Computed values

When SiH(NMe2)3 adsorbed on bare bixbyite In2O3(111) (coverage 0.56 per nm², intact) is calculated with r2SCAN+rVV10 (remark: at best metastable, as a reacted form is lower in r2SCAN+rVV10), the d_min(N_ads-In_surf) is 2.44 Å, the largest change in Si–N bond distance upon adsorption is 0.062 Å and the largest change in C–N bond distance upon adsorption is 0.040 Å.